crystal; symmetry; case; theory; remark; net magnetic moment μ [μB/atom]; expt.
CeGa; Cmcm; -; AM05; -; 0.43; -
In2VF6; C2/m; FM spin arrangement; PBE0; -; 0.11; -
Mn3Zn11; Immm; (001)-plane biaxial strain: -1%; r2SCAN; -; 0.75; -
CaCo5; P6/mmm; -; r2SCAN; -; 1.45; -
TiNi3Si2; P-6m2; keeping the VNi3Si2 lattice; PBEsol; -; 0.05; -
manganese aluminum boride MAB phase; -; (001)-plane biaxial strain: +2.4%; TASK; -; 0.99; -
C38-type manganese aluminum germanide; -; -; HSE06; -; 1.04; saturation moment per atom = 0.567 μB (Cu2Sb type, spontaneous moment)
Fe2Mn; C2/m; uniaxial strain ∥ [010]: +1.5%; r2SCAN; -; 0.00; -
IrNiPd4; Amm2; (001)-plane biaxial strain: +1.5%; TM; -; 0.37; -
C6H23N3NiO7Te; P-1; -; rVV10+U; -; 0.05; -
IrNi5; P-62m; P = 16 GPa; PBEsol; -; 0.59; -
Ti4MoSe8; C2/m; -; r2SCAN; -; 0.14; -
triiron aluminide; I4/mmm; (001)-plane biaxial strain: -1%; PBEsol; -; 1.44; unstrained Fe3Al (Fm-3m): saturation moment per atom = 1.3 μB
Ru2Mn; P-3m1; -; HSE06; not the ground state; 1.18; -
ScMn2Ga5; I4/mmm; FM spin arrangement; PBEsol; -; 0.54; -
Ce2Co2PbGeH2; P4mm; -; PBEsol; -; 0.07; -
NiPd; Pmma; P = 9 GPa; TM; -; 0.54; -
FeCo6Ni2; Immm; -; PBEsol; doubtful: two programs disagree under PBEsol; 1.49; -
ZrCr4Co; P4/mmm; -; r2SCAN+rVV10; doubtful: the run may have ended in a false, metastable or unconverged electronic or spin state; 0.18; -
BaFeGeO6; P312; keeping the BaRuGeO6 lattice; PBEsol; -; 0.22; -
CoPt5Cu4; P4/mmm; -; HSE06; -; 0.29; -
ZrRuMnAl; F-43m; -; OFR2; -; 0.51; -
GdIn2; P6/mmm; -; PBEsol; -; 2.38; -
Rb2MgMnF6; Fm-3m; ferromagnetic (001) planes stacked antiferromagnetically; r2SCAN-L; -; 0.00; -